Calculated properties

crystal; space group; case; theory; result
Au2AgPd; P-6m2; -; DFT-PBE; "lattice constant a 2.887 Å; lattice constant c 9.521 Å; density 14.70 g/cm³; mean distance to the nearest neighbour 2.873 Å; shortest distance between two atoms 2.868 Å"
BiSbSe2I2; Pmn21; -; PBE+D3(BJ); "lattice constant a 4.153 Å; lattice constant b 8.634 Å; lattice constant c 10.48 Å"
B1 aluminium nitride; -; gallium substitutional on aluminum (Ga_Al), 1/27 substitution; DFT-PBE; "lattice constant a 4.077 Å; mean distance from the doped site to its 6 nearest neighbours 2.077 Å; change in volume per atom 0.605 %"
ordered Cd0.5Zn0.5O; P3m1; -; DFT-PBEsol; "lattice constant a 3.380 Å; lattice constant c 5.636 Å"